DFT results

compound & symmetry & case & functional & result \\
\hline
Sc$_3$Pd$_2$Zn$_7$ & C2/m, no. 12 & neutral Sc vacancy (V$_{\mathrm{Sc}}$) (15-fold site), 36-atom cell & r2SCAN+SOC & density of electronic states g(E) within roughly 0.4 eV on either side of the Fermi level 0.603 states/eV per atom \\
Ta2Ge & Pnma & (100) surface, 13.6 Å film & PET-OMAD-S (machine-learned potential) & γ$_{surf}$ 2.98 J m⁻² \\
BaCu2O2 & I41/amd & - & r²SCAN & median optical transition energy 5.114 eV \\
W$_2$Rh$_9$Zn & P4/mmm, no. 123 & Li replacing Zn (Li$_{\mathrm{Zn}}$), 1 in 4 & GGA-PBEsol & substitutional energy 0.58 eV \\
Zr$_2$HfTaC$_2$N$_2$ & C2/m, no. 12 & - & r2SCAN+rVV10 & density of electronic states g(E) within roughly 0.4 eV on either side of the Fermi level 0.282 states/eV per atom \\
KScO$_2$ & P6$_3$/mmc, no. 194 & (11-20) face, 4.8 Å film & r2SCAN+D3(BJ) & valence band maximum below the vacuum level 3.59 eV \\
TaWCo$_4$ & P6$_3$mc, no. 186 & (10-10) face, 4.0 Å film & PBEsol+DMFT & calculated band gap 0.00 eV \\
Au2GeBi2 & P-1 & (110) surface, 7.7 Å film & HSE12s & work function 4.02 eV \\